Formula	Symmetry	Case	Method	Remark	Principal component of A(¹⁷⁷Hf) with the smallest absolute value [MHz]	Intermediate-magnitude principal value of the ¹⁷⁷Hf hyperfine tensor [MHz]	¹⁷⁷Hf HFC principal value A_ii (greatest in magnitude) [MHz]
o-hafnium oxide	Pca2₁	N incorporated on the O sublattice (N_O), charge 0, spin 1/2, on the O site with 3 Hf at a mean 2.10 Å, about C1 symmetry, nucleus: Hf with 1 N at 2.10 Å and 6 O at 2.11 to 2.24 Å, 2.1 Å from the atom with the most spin	HSE	the electron may be partly the host's own; the isotropic part lacks core polarization	-23.9	-25.6	-26.3